{"formula": "hydroxylated wurtzite ZnO(0001), with 5.6 bridging OH per nm²", "case": "surface Zn atom (bonded to 3 O, and to N of the adsorbate; 1.2 Å below the adsorbate-free surface's top heavy atom; one of 2 alike) beside intact adsorbed SiMe2(NMe2)2, coverage 0.92 per nm²", "xc": "r2SCAN ΔSCF on r2SCAN+rVV10 geometries", "remark": "its lab check passed, but had no case like this; the slab has an unscreened polarization field; the slab's own field lowers the top's lines by roughly 0.2 eV against the substrate's; a bond of the surface opens", "Zn 2p3/2 CLS relative to the substrate component [eV]": 0.21, "Zn 2p3/2 core-level shift excluding final-state screening, relative to the same line of the substrate [eV]": 0.17}